DFT results

We ran r²SCAN on an arsenic-site vacancy next to zinc replacing gallium (V_{As}–Zn_{Ga}) in CuAu-I ordered In0.5Ga0.5As (P-4m2) (In and Ga in alternate (001) planes (the real alloy is mostly random), charge 0) (remark: such values missed their lab check, which had only other elements; one k-point can split like atoms by about 0.3 eV) and found that its initial-state In 3d binding-energy shift from the perfect crystal (mean over 2 atoms 3.0 Å from the defect's centre) is 0.35 eV, its initial-state Ga 2p binding-energy shift from the perfect crystal (one atom 3.9 Å from the defect's centre) is 0.52 eV, its initial-state Ga 2p binding-energy shift from the perfect crystal (mean over 2 atoms 4.2 Å from the defect's centre) is -0.07 eV, its initial-state In 3d binding-energy shift from the perfect crystal (mean over 2 atoms 5.0 Å from the defect's centre) is -0.03 eV and its initial-state Ga 2p binding-energy shift from the perfect crystal (one atom 5.0 Å from the defect's centre) is -0.14 eV. We ran r²SCAN on Hf on In's site next to interstitial F in bixbyite In2O3 (Ia-3) (charge 0, on the In site with 6 O at 2.13 to 2.23 Å) (remark: such values missed their lab check, which had only other elements) and found that its initial-state In 3d binding-energy shift from the perfect crystal (mean over 2 atoms 2.9 Å from the defect's centre) is 0.04 eV, its initial-state In 3d binding-energy shift from the perfect crystal (one atom 3.1 Å from the defect's centre) is 0.14 eV, its initial-state In 3d binding-energy shift from the perfect crystal (one atom 3.9 Å from the defect's centre) is -0.19 eV, its initial-state In 3d binding-energy shift from the perfect crystal (one atom 4.2 Å from the defect's centre) is 0.17 eV and its initial-state In 3d binding-energy shift from the perfect crystal (one atom 5.3 Å from the defect's centre) is -0.20 eV.